Calculated properties

W4TiC5 [Amm2]
functional: DFT-PBEsol
electron-phonon resistivity at 300 K: 50.6 uOhm cm

Rb₂PbCd₂Se₄ [C2/m, #12], +3% [010] uniaxial strain
functional: r2SCAN+rVV10
V/N: 31.0 Å3/atom

TaTi₃C₂N₂ [P-6m2, #187]
functional: DFT-PBEsol
min. optical phonon freq. at Γ (imag. as negative): 107.8 1/cm
phonon-induced electrical resistivity parallel to the basal plane at room temperature: 38.55 uOhm cm
c-axis electron-phonon resistivity at room temperature: 23.74 uOhm cm
electron-phonon coupling strength λ: 0.590
electronic mean free path ℓ at room temperature: 4.711 nm

MoPt₂Ni₂ [C2/m, #12]
functional: SevenNet-0 (machine-learned potential)
remark: doubtful: it relaxed to a cell whose proportions differ from the given one's by over 8%
min. optical phonon freq. at Γ (imag. as negative): 94.85 1/cm

Ruddlesden–Popper Cs2CdCl4 [I4/mmm]
functional: MN12-SX
theoretical lowest direct band-gap energy E_dir: 4.971 eV

CdHgZn₂Se₄ [R3m, #160]
functional: DFT-r2SCAN
remark: without LO-TO splitting
ω_max(Γ): 224 1/cm

Al₂BAs₃ [I-4m2, #119], under biaxial strain of +1.5% in the (001) plane
functional: DFT-r2SCAN
lattice parameter along the a axis: 3.833 Å
c: 16.41 Å
mass density: 3.990 g cm⁻³
avg. NN distance r_NN: 2.322 Å
shortest bond length from As to its first coordination sphere: 2.226 Å
longest As–neighbour distance in the first coordination sphere: 2.430 Å

Sr₂SI₂ [P-3m1, #164]
functional: vdW-DF2
hole effective mass (harmonic mean over directions): 0.746 m_0
G_VRH: 9.19 GPa
E_Hill: 23.59 GPa
c11: 40.98 GPa
c12: 12.55 GPa

PbTiF₆ [Fm-3m, #225], cell parameters taken from CaTiF₆
functional: DFT-PBEsol
min. optical phonon freq. at Γ (imag. as negative): -129.8 1/cm

BaPO₃ [Fm-3m, #225]
functional: QSGW
theoretical band gap: 2.48 eV

Ca2MgPAs [Cmc21]
functional: MACE-MPA-0 (machine-learned potential)
V/N: 24.5 Å3/atom

CaZrO₃ (calcium zirconate) [R-3c, #167]
functional: DFT-PBEsol
min. optical phonon freq. at Γ (imag. as negative): -139.0 1/cm
one-third of the trace of the high-frequency dielectric tensor: 4.646
n_∞ (orientational average): 2.155
linear birefringence (e-ray index minus o-ray index): -0.042
measured: CaZrO3 (orthorhombic perovskite, Pnma): refractive index 2.06 (at 589 nm, greatest principal value)

half-Heusler TiPtGe, under biaxial strain of -1.6% in the (001) plane
functional: DFT-PBEsol
E_strain: 5.605 meV atom⁻¹
mean in-plane normal stress in the tension-positive convention: -3.058 GPa

Na₂PbI₄ [Cmmm, #65], under biaxial strain of +2.4% in the (001) plane
functional: DFT-r2SCAN
E_strain: 3.019 meV atom⁻¹
mean in-plane normal stress in the tension-positive convention: 0.492 GPa

Ta2MoCO2 [Pm]
functional: r2SCAN+D3(BJ)
D(E) averaged from about 0.2 eV below to about 0.2 eV above E_F: 0.463 states/eV per atom

GaTaO₄ (gallium tantalate) [Cmmm, #65], under uniaxial strain of +3% in the [100] direction, other dimensions fixed
functional: G0W0+BSE
electron–hole binding energy of the lowest direct excitonic state: 0.434 eV
refractive index at 589 nm including excitonic effects: 2.264